{"compound": "bare Cu(111) versus methylated amorphous SiO2 (a model of SiOCH), with 2.8 Si-CH3 and 1.4 OH per nm²", "system": "initial uptake of bis(ethylcyclopentadienyl)ruthenium after the inhibitor hexafluoroacetylacetone (enol) (100 Pa; a layer with a one-molecule gap in each cell wherever it stays), precursor partial pressure 10 Pa", "method": "transition-state theory on r2SCAN+rVV10 (no better than guessing on published processes)", "remark": "this method missed its lab check on sticking probabilities; first steps on ideal surfaces, not a film's selectivity; one patch of a glass that a learned potential made; the slab may have a lower form; this approach missed its lab check on selectivity; uptake on Cu(111) may be too high; uptake on SiOCH may be too high", "base-10 logarithm of the uptake rate on Cu(111) relative to SiOCH at 250 °C": 12.6, "base-10 logarithm of the uptake rate on Cu(111) relative to SiOCH at 350 °C": 9.9}